Simulation summary

| compound | space group | system | theory | remark | result |
|---|---|---|---|---|---|
| CaO4Sc2 | Fd-3m, no. 227 | La_{Ca} | HSE06 hybrid DFT | further charges may be stable | (1+/0) level relative to the valence band maximum 5.52 eV; (1+/0) level's depth below the conduction band minimum 0.05 eV |
| half-Heusler NiSnZr | F-43m, no. 216 | v_{Sn} | r²SCAN with HSE06 band edges | further charges may be stable | (2+/1+) level relative to the valence band maximum 0.16 eV; (2+/1+) level's depth below the conduction band minimum 0.42 eV; (1+/0) level relative to the valence band maximum 0.28 eV; (1+/0) level's depth below the conduction band minimum 0.30 eV |
| zinc-blende GaP | F-43m | vacancy of Ga next to interstitial H | HSE06 hybrid DFT | - | (0/1-) level relative to the valence band maximum 0.46 eV; (0/1-) level's depth below the conduction band minimum 1.78 eV; (1-/2-) level relative to the valence band maximum 0.77 eV; (1-/2-) level's depth below the conduction band minimum 1.47 eV |
| Mg5CdS6 | C2/m | Gd on Cd's site | r²SCAN with HSE06 band edges | further charges may be stable; 4f levels left out | (1+/0) level relative to the valence band maximum 3.05 eV; (1+/0) level's depth below the conduction band minimum 0.02 eV |
| KLi4NbO5 | P-1, no. 2 | H_{i} | r²SCAN with HSE06 band edges | further charges may be stable | (1+/1-) level relative to the valence band maximum 3.86 eV; (1+/1-) level's depth below the conduction band minimum 1.73 eV |
| ZnO2 | Pa-3 | Cl on O's site | r²SCAN with HSE06 band edges | - | (1+/0) level relative to the valence band maximum 0.82 eV; (1+/0) level's depth below the conduction band minimum 3.65 eV; (0/1-) level relative to the valence band maximum 1.53 eV; (0/1-) level's depth below the conduction band minimum 2.94 eV |
| theta-Al2O3 | - | (Mg_{Al} + N_{O}) complex | HSE06 hybrid DFT | - | (1-/2-) level relative to the valence band maximum 3.41 eV; (1-/2-) level's depth below the conduction band minimum 3.16 eV |
| Ba2Ga2MgP4 | C2/m, no. 12 | La_{Ba} | DD-RSH-CAM | - | (1+/0) level relative to the valence band maximum 0.96 eV; (1+/0) level's depth below the conduction band minimum 0.01 eV |